DFT results

ωB97M-V//ωB97X-D3(BJ) predicts that gaseous CrH⁻ (quintet, anion of: chromium monohydride) (remark: a ground state's spin is unsure; spin-contaminated) has an electronic energy of the S = 3 state relative to the S = 2 state of 0.13 eV.

PBE0-D3(BJ)//ωB97X-D3(BJ) predicts that gaseous Mn(allyl)2⁻ (quintet, anion of: bis(allyl)manganese) (remark: a ground state's spin is unsure) has an electronic energy of the S = 3 state relative to the S = 2 state of 0.15 eV.

ωB97M-V//ωB97X-D3(BJ) predicts that gaseous Mo(PF3) (name: (trifluorophosphine)molybdenum) (remark: a ground state's spin is unsure) has an electronic energy of the S = 3 state relative to the S = 2 state of 0.00 eV.

B2GP-PLYP-D3(BJ)//ωB97X-D3(BJ) gives gaseous MoH⁻ (quintet, anion of: molybdenum monohydride) (remark: a ground state's spin is unsure; spin-contaminated) an electronic energy of the S = 3 state relative to the S = 2 state of 0.12 eV.